Computed values

Formula & System & Functional & Remark & Result \\
\hline
CH₃CH₂I* → C₂H₅* + I* on Ru(0001) precovered with 4.9 I/nm² & 1.02 nm² of surface per periodic cell & RPBE//rev-vdW-DF2 & any barrier to entering the layer is left out; further bonds break past the saddle & apparent activation energy relative to the gas-phase reactant 1.02 eV \\
the reaction Ni(tmeda)Cl2* → Ni(CH3N(CH2)CH2CH2N(CH3)CH3)Cl2* + H* on Ni/Si-terminated NiSi(111) precovered with 2.6 N(CH3)2 per nm² & 1.54 nm² cell, tmeda: tetramethylethylenediamine & optB88-vdW//rev-vdW-DF2 & the same calculation in rev-vdW-DF2 missed its lab check on clean surfaces' barriers; the barrier may be too low, as DFT didn't follow the whole path & apparent activation energy relative to the gas-phase reactant 0.18 eV \\
CH₃OH* → CH₃* + OH* on C₆H₆-precovered Mo(321) (1.2 C₆H₆/nm²) & 1.67 nm² of surface per periodic cell & optB88-vdW//rev-vdW-DF2 & the same calculation in rev-vdW-DF2 missed its lab check on clean surfaces' barriers; any barrier to entering the layer is left out & apparent activation energy relative to the gas-phase reactant -0.28 eV \\
acac ligand detachment from Rh(acac)3* to give Rh(acac)2* + acac* on Rh(211) with B preadsorbed at 11.2 × 10¹⁴ atoms/cm² & 1.78 nm² cell, acac: acetylacetonate & rev-vdW-DF2 & this method missed its lab check on clean surfaces' barriers; DFT didn't follow the whole path & apparent activation energy relative to the gas-phase reactant -1.31 eV \\
*IrH(PF₃)₄ → *Ir(PF₃)₄ + *H on CO*-precovered Ir(111), 5.6 CO* nm⁻² & 1.61 nm² of surface per periodic cell & r2SCAN+rVV10//rev-vdW-DF2 & the same calculation in rev-vdW-DF2 missed its lab check on clean surfaces' barriers; the barrier may be too high, as the path starts above the reactants' lowest state & apparent activation energy relative to the gas-phase reactant -0.01 eV \\
the reaction Mo(C6H6)2* → Mo(cyclo[CCHCHCHCHCH])(C6H6)* + H* on Si-terminated tetragonal MoSi2(112) precovered with 4.8 I per nm² & 1.65 nm² cell & rev-vdW-DF2 & this method missed its lab check on clean surfaces' barriers; the surface itself rearranges; the layer rearranges into a higher form than its reference, and a lower one may exist; any barrier to entering the layer is left out; only an estimate, as no saddle converged & apparent activation energy relative to the gas-phase reactant 0.11 eV \\
the reaction AlI3* → AlI2* + I* on Al-terminated θ-CuAl2(001) precovered with 8.2 Cl per nm² & 1.46 nm² cell & rev-vdW-DF2 & this method missed its lab check on clean surfaces' barriers; the surface itself rearranges; the layer rearranges into a higher form than its reference, and a lower one may exist; any barrier to entering the layer is left out & apparent activation energy relative to the gas-phase reactant -0.11 eV \\
reaction Co(acac)2* → Co(acac)* + acac* on Si-terminated CoSi2(111) precovered with 2.7 N(CH3)2 per nm² & 1.49 nm² cell, acac: acetylacetonate & RPBE//rev-vdW-DF2 & the top lies below the separated reactants or products & apparent activation energy relative to the gas-phase reactant 0.96 eV; ΔEa,app (covered − clean), with gas-phase reference states -0.08 eV \\